(Ca, Zr)-codoped w-AlN with Ca on 16.7% and Zr on 16.7% of cation sites, (0001) film at -2% biaxial strain, one quasi-random Al32Ca8Zr8N48 cell; DFT-LDA (remark: not checked against measurements); open-circuit LA velocity along c, vL^D 8.43 km s⁻¹
hydrogenated amorphous carbon with 36 atomic percent hydrogen (simulated as C₉₆H₅₄), one H2 molecule, at one cell's bottleneck, in a ring of 23 C atoms, centred 1.64 Å from the nearest atom of the undisturbed glass, closest contact H to H 1.73 Å, at the transition state; r2SCAN+rVV10 (remark: the glass is a bond-switching model); net Bader charge on the molecule 0.00 e; bond length r of the molecule 0.737 Å; maximum displacement d_max of any glass atom 0.15 Å; energy cost of deforming the glass 0.11 eV